Calculated properties

| compound | space group | system | functional | remark | formation energy [eV] |
|---|---|---|---|---|---|
| CuRh9Ti2 | P4/mmm, No. 123 | neutral Rh vacancy (site 1 of 4), relative to the pure elements, supercell of 48 atoms | hybrid DFT (HSE06) | doubtful: it includes the strain energy of another functional's geometry | 2.27 |
| CoRhRu | P3m1, No. 156 | neutral Rh-on-Ru antisite, relative to the pure elements, supercell of 27 atoms | PET-OMat-S (machine-learned potential) | - | -0.19 |